Formula  Symmetry  Case  expt.  Theory  Remark  Result
PtPdSTe  R3m, No. 160  -  -  r2SCAN+D3(BJ)  -  near-Fermi-level density of states (DOS, window half-width ≈ 0.2 eV) 0.528 states/eV per atom; average band velocity magnitude at E<sub>F</sub> 6.441 10⁵ m/s
Cu<sub>2</sub>Co  Fm-3m, No. 225  (110) face, slab thickness = 3.9 Å  -  PBE  -  near-Fermi-level density of states (DOS, window half-width ≈ 0.2 eV) 1.280 states/eV per atom; DOS spin polarization near E<sub>F</sub> -70.34 %; largest atomic spin magnetic moment 1.715 μ_B
1T-FeCl<sub>2</sub>  -  -  FeCl2 (hexagonal, R-3m): ordered moment 4.4 μB (for Fe, neutron diffraction)  rev-vdW-DF2  -  near-Fermi-level density of states (DOS, window half-width ≈ 0.2 eV) 0.806 states/eV per atom; average band velocity magnitude at E<sub>F</sub> 1.482 10⁵ m/s; DOS spin polarization near E<sub>F</sub> -100 %; largest atomic spin magnetic moment 3.498 μ_B
ordered NiGe<sub>0.5</sub>Si<sub>0.5</sub>  P2<sub>1</sub>, No. 4  (001) face, slab thickness = 9.2 Å  -  PBE  -  near-Fermi-level density of states (DOS, window half-width ≈ 0.2 eV) 0.313 states/eV per atom
Pd<sub>3</sub>Ir  P2<sub>1</sub>/m, No. 11  (010) face, slab thickness = 5.8 Å  -  PBEsol  -  near-Fermi-level density of states (DOS, window half-width ≈ 0.2 eV) 1.889 states/eV per atom
orthorhombic PdSi  -  (001) face, slab thickness = 9.1 Å  -  optB88-vdW  -  near-Fermi-level density of states (DOS, window half-width ≈ 0.2 eV) 0.479 states/eV per atom
rutile VO<sub>2</sub>  P4<sub>2</sub>/mnm, No. 136  (100) face, slab thickness = 6.9 Å  -  PBE  -  near-Fermi-level density of states (DOS, window half-width ≈ 0.2 eV) 0.410 states/eV per atom; DOS spin polarization near E<sub>F</sub> 95.26 %; largest atomic spin magnetic moment 1.176 μ_B
NiTiSi  P4/nmm, No. 129  (001) face, slab thickness = 6.2 Å  -  PBEsol  doubtful  near-Fermi-level density of states (DOS, window half-width ≈ 0.2 eV) 0.523 states/eV per atom
HfVTe4  P2/m  sheet, 1 layer  -  vdW-DF-cx  -  near-Fermi-level density of states (DOS, window half-width ≈ 0.2 eV) 0.541 states/eV per atom; DOS spin polarization near E<sub>F</sub> 61.48 %; largest atomic spin magnetic moment 1.665 μ_B
Zr<sub>4</sub>CN<sub>3</sub>  R-3m, No. 166  (11-20) face, slab thickness = 8.2 Å  -  AM05  -  near-Fermi-level density of states (DOS, window half-width ≈ 0.2 eV) 0.384 states/eV per atom
Ni<sub>3</sub>Ru  Pmmn, No. 59  (100) face, slab thickness = 4.1 Å  -  PBEsol  -  near-Fermi-level density of states (DOS, window half-width ≈ 0.2 eV) 1.769 states/eV per atom
Ni<sub>2</sub>Pt<sub>2</sub>MoTi  Cm, No. 8  (010) face, slab thickness = 5.5 Å  -  PBEsol  -  near-Fermi-level density of states (DOS, window half-width ≈ 0.2 eV) 0.947 states/eV per atom